Computed values

Tin on the tellurium site in TlSe-type In₀.₅Ga₀.₅Te (1-in-16 replacement) was studied in MACE-MPA-0 (machine-learned potential), where its energy of substitution equals 1.29 eV.
Chromium on the nickel site in fluorite-type nickel disilicide (1-in-16 replacement) was studied in r2SCAN (remark: doubtful), where its energy of substitution equals 0.67 eV.
Mercury on the zinc site in beta-zinc molybdate (1-in-4 replacement) was studied in r2SCAN, where its energy of substitution equals 3.14 eV.
Within PET-MAD-S 1.6 (machine-learned potential), phosphorus on the selenium site in Y₄AsSe₃ [Pm-3m, #221] (1-in-12 replacement) is found to have an energy of substitution of -0.03 eV.
Bromine on the sulfur site (site 3 of 4) in ordered SnS₁.₆Se₀.₄ [P-3m1, #164] (1-in-24 replacement) was studied in LDA (remark: doubtful: it includes the strain energy of another functional's geometry), where its energy of substitution equals -0.13 eV.
Germanium on the antimony site in SbSeCl [R-3m, #166] (1-in-8 replacement) was studied in r²SCAN+D3(BJ), where its energy of substitution equals 0.55 eV.
Within MACE-MPA-0 (machine-learned potential), tin on the hafnium site in Y₂HfN₃ [P-3m1, #164] (1-in-4 replacement) is found to have an energy of substitution of 5.72 eV.
Within r2SCAN, N substituting for C (site 4 of 4) in Ta7NbC4 [P3m1] (1 in 16) (remark: doubtful) is found to have an energy of substitution of -0.78 eV.
Iridium on the platinum site (site 1 of 3) in BaPt₂P₃ [P2₁/c, #14] (1-in-8 replacement) was studied in LDA (remark: doubtful: it includes the strain energy of another functional's geometry), where its energy of substitution equals 0.93 eV.
Within PBEsol, vanadium on the manganese site in MnNiCu₂ [I4/mmm, #139] (1-in-9 replacement) is found to have an energy of substitution of 0.06 eV.
Tungsten on the niobium site in NbMo₇ [P4/mmm, #123] (1-in-4 replacement) was studied in WC (remark: doubtful: it includes the strain energy of another functional's geometry), where its energy of substitution equals 0.40 eV.
Cd substituting for Al (site 2 of 3) in ScGa3Al3N7 [Cm] (1 in 9) was studied in MACE-MPA-0+D3(BJ) (machine-learned potential), where its energy of substitution equals 4.66 eV.
Rhodium on the phosphorus site in silver thiophosphate [Pmn2₁, #31] (1-in-4 replacement) was studied in SevenNet-0 (machine-learned potential), where its energy of substitution equals 0.98 eV.
Within MACE-MPA-0 (machine-learned potential), Mn substituting for Rh in Ru2RhAl3 [P4/mmm] (1 in 4) is found to have an energy of substitution of 1.68 eV.
Molybdenum on the palladium site in L12 PdCu₃ [Pm-3m, #221] (1-in-8 replacement) was studied in MS-B86bl (remark: doubtful: it includes the strain energy of another functional's geometry), where its energy of substitution equals 2.23 eV.
Within PET-OMat-S (machine-learned potential), indium on the zinc site in Ca₃ZnO [R-3m, #166] (1-in-7 replacement) is found to have an energy of substitution of -0.90 eV.